According to LAK, Au4CuAgSn6 [#156] (remark: doubtful: it includes the strain energy of another functional's geometry) has a mixing enthalpy with respect to P-6m2 Au2CuSn3 and P-6m2 Au2AgSn3 of -1.263 meV per atom.